| Compound | Case | Functional | Remark | Isotropic ⁷⁵As hyperfine coupling a [MHz] | Axial ⁷⁵As hyperfine coupling b (A∥ = a + 2b) [MHz] |
|---|---|---|---|---|---|
| cubic gallium monoarsenide | arsenic–gallium divacancy (V(As)–V(Ga)), charge +1, spin 1/2, about Cs symmetry, nucleus: As with 4 Ga at 2.45 to 2.47 Å, 4.08 Å from the atom with the most spin, mean of 2 alike | DD-PBE0 on HSE06 geometries | sensitive to the k-mesh; the isotropic part lacks core polarization | 9.77 | 17.8 |